Calculated properties

## clean In0.5Ga0.5As(110) slab, Si atom (bonded to 2 N and 2 C) of intact adsorbed SiMe2(NMe2)2, adsorption density 0.69 nm⁻²
HSE06 ΔSCF on r²SCAN+rVV10 geometries results
remark: its lab check passed, but had no case like this; the alloy is an ordered stand-in
core-level Si 2p3/2 binding energy (from the vacuum level of the adsorbate-free surface, calibrated to one measured line): 106.24 eV

## cubic gallium phosphide, vacancy-assisted diffusion of substitutional zinc on gallium sites, path: the lowest for long-range travel, charge -4
hybrid DFT (HSE06) results
remark: the pair may not be bound; a rival form or path lies close; not checked against measurements
lowest principal value of the saddle's elastic dipole less the ground state's orientation average (positive if it expands the crystal): -3.9 eV
middle principal value of the saddle's elastic dipole less the ground state's orientation average (positive if it expands the crystal): -0.9 eV
highest principal value of the saddle's elastic dipole less the ground state's orientation average (positive if it expands the crystal): 5.3 eV

## α-cristobalite SiO2(101) slab with 4.9 single Si–OH groups per square nanometer of surface, reaction Zr-O-H* + GaMe3 → Zr-O-GaMe2* + CH4 (next cycle's ligand exchange; following O-H* + ZrCl4 → O-ZrCl3* + HCl and then O-ZrCl3* + H2O → O-ZrCl2(OH)* + HCl and then O-ZrCl2(OH)* + H2O → O-ZrCl(OH)2* + HCl and then O-ZrCl(OH)2* + H2O → O-Zr(OH)3* + HCl; the grafted Zr is bonded to one O and one OH of the surface), cell area 1.63 nm²
HSE06-D3(BJ)//r²SCAN+rVV10 results
remark: r2SCAN+rVV10 missed its lab check on barriers
activation barrier (from the adsorbed state): 0.73 eV
transition-state energy (relative to the separated reactants): -0.10 eV
reverse barrier (from the adsorbed products): 1.45 eV
overall barrier (largest rise from any state to a later one, desorption included): 0.73 eV

## gas-phase dissociative ionization e⁻ + Te(NMe2)2 → Te(NMe2) + NMe2⁺ (rearranged) + 2 e⁻
CCSD(T)//ωB97X-D3(BJ) results
remark: not checked against measurements
thermochemical threshold energy at 0 K: 7.59 eV

## amorphous In-Ga-Zn-O (In:Ga:Zn = 1:1:2), O atom (neighbours Ga at 1.82 Å (which has 3 O), Zn at 1.90 Å (4 O), Zn at 1.98 Å (5 O); 5.04 Å from the defect) at an O vacancy (charge +1; the missing O was bonded to 2 Ga and 1 Zn; nearest metals Ga at 1.9 Å, Zn at 2.3 Å, Ga at 2.4 Å, Zn at 3.1 Å and Ga at 3.5 Å)
DFT (r2SCAN) results
remark: a learned potential made the glass; this form is never the stable one in HSE06
net s spin on the atom (in its PAW sphere): 0.005 electrons
net p spin on the atom (in its PAW sphere): 0.049 electrons

## monoclinic HfO2 (space group P21/c), Ca on Hf's site next to Ta on Hf's site, charge -2, spin 1/2, about C1 symmetry
DD-PBE0 on HSE06 geometries results
net spin on all the Ca atoms: 0.00 electrons
net spin on all the Hf atoms: 0.09 electrons
net spin on all the O atoms: 0.26 electrons
net spin on all the Ta atoms: 0.66 electrons

## a shorted capacitor of polar (Pca21) ZrO2 (001) between W(110) electrodes, 8 cation planes thick, bcc W strained to fit the film, abrupt single-domain model, polarization counted from cubic fluorite, with 1/2 F added for each outermost cation at its top interface, polarized away from the top interface, planes counted from the interface that the polarization points away from
r²SCAN+rVV10 results
remark: not checked against measurements
mean cation Bader charge in cation plane 7: 2.67 e
mean cation Bader charge in cation plane 8: 2.27 e

## Ni_Mo-V_S defect pair in a free-standing 2H-MoS2 monolayer
hybrid DFT (HSE06) results
remark: such values missed their lab check
transition level above valence band (-1/-2): 2.59 eV
transition level below conduction band (-1/-2): -0.37 eV
transition level relative to the vacuum level (-1/-2): -3.78 eV

## single Nb atom on freestanding monolayer 1H-WSe2 with one W and its six coordinating Se atoms removed, in its adsorbed configuration
r²SCAN+rVV10 results
Bader charge of Nb: 1.25 e
Hirshfeld moment of Nb: 0.02 μB
net spin moment: 1 μB
shortest Nb-Se distance: 2.66 Å
shortest Nb-W distance: 3.00 Å

## molecular O2 at an interstitial site in a-Ga-Zn-O (Ga:Zn atomic ratio 1:2), mean across sites adjacent to voids
HISS results
remark: a learned potential made the glass; not checked against measurements, and a related check on crystals missed
transition level below conduction band (0/-2): 1.12 eV
transition level below conduction band (0/-1): 1.15 eV
transition level below conduction band (-1/-2): 1.10 eV

## amorphous In-Ga-Zn-O (In:Ga:Zn = 4:1:1), In atom (bonded to 5 O; 3.10 Å from the defect) at an O vacancy with one H 4.0 Å away (charge -1; as H on metal; the missing O was bonded to 4 In; the metals nearest to the vacant site are In at 1.7 Å, In at 1.9 Å, In at 2.0 Å, Zn at 3.7 Å and Ga at 3.8 Å)
LAK on r²SCAN geometries results
remark: such values missed their lab check, which had only other elements; a learned potential made the glass; metals trap two of the electrons, and in HSE06 such forms are almost never as stable as charge +1
quadrupole coupling C_Q of ¹¹⁵In: 128 MHz

## alpha-Al2O3 (space group R-3c), C on Al's site next to Hf on Al's site, charge +1, spin 1/2, about C3 symmetry, nucleus: Al with 6 O at 1.77 to 2.21 Å, 3.0 Å from the atom with the most spin, mean of 3 alike
PBEsol on HSE06 geometries results
remark: this charge is never the stable one; the isotropic part lacks core polarization
isotropic ²⁷Al hyperfine coupling a: 8.54 MHz
axial ²⁷Al hyperfine coupling b (A∥ = a + 2b): 1.23 MHz

## Ta_4 cluster on monolayer MoTe2, lowest-energy non-flat-lying structure
r²SCAN+rVV10 results
shortest Ta-Ta distance within the cluster: 2.60 Å
shortest distance to a surface Te atom: 2.69 Å
net Bader charge on the cluster: 1.60 e
net Hirshfeld spin moment on the cluster: 0.1 μB
adhesion energy against the free cluster frozen in this shape (positive if bound): 4.03 eV

## C2H4 on an initially clean (100) surface of MgO, non-dissociative adsorption, θ = 0.71 nm⁻²
ωB97M-V//r²SCAN+rVV10 results
adsorption energy (negative if bound): -0.32 eV

## Si on Ga's site with added H near the interface of Al2O3 on GaN(0001), 6.1 Å into the GaN from interface 1, the Ga face, (0001), of GaN against Al2O3
HISS results
remark: one site in one model; not checked against measurements
binding energy (positive if bound) relative to a free H atom (Fermi level at the CBM of GaN): 1.45 eV

## amorphous In-Ga-Zn oxide (In:Ga:Zn = 1:2:1), O atom (bonded to 1 In, 1 Ga and 1 Zn; to 2 In and 1 Ga without the defect; 2.75 Å from the defect) at an O vacancy with two H 2.2 and 4.7 Å away (charge +2; as one H on metal and a hydroxyl; the missing O was bonded to 2 In, 1 Ga and 1 Zn; the metals nearest to the vacant site are Zn at 2.0 Å, Ga at 2.1 Å, In at 2.5 Å, In at 2.9 Å and Ga at 3.2 Å)
LAK on r²SCAN geometries results
remark: such values missed their lab check; a learned potential made the glass
quadrupole coupling C_Q of ¹⁷O: 3.33 MHz